Simulation summary

r²SCAN+rVV10 gives RbAgYCl5 [C2/c] an effective mass of electrons at an angle of 11° to [101] of 0.52 m0, an effective mass of electrons along the crystallographic b axis of 0.72 m0 and an effective mass of electrons at an angle of 20° to [10−1] of 1.1 m0.